Calculated properties

Task: estimate the GGA-PBEsol result for a tetragonal TiAg4(100) slab (space group No. 87) (6.4 Å thick film).
Answer: work function 4.51 eV

Q: What does BLYP give for high-temperature La2WO6 (remark: doubtful: it includes the strain energy of another functional's geometry)?
A: The formation energy is -3.13 eV per atom.
Experimentally, La2WO6 (phase not stated) has a formation enthalpy of -2807 kJ/mol.